Simulation summary

With rev-vdW-DF2, we obtain for CF3C(O)2CHC(CF3)O adsorbed on Cu(111) a d(O_ads–Cu_surf), shortest of 1.98 Å, a longest O-C bond length in the adsorbate of 1.42 Å, a maximum C-C bond length within the adsorbate of 1.56 Å and a longest C-F bond length in the adsorbate of 1.37 Å.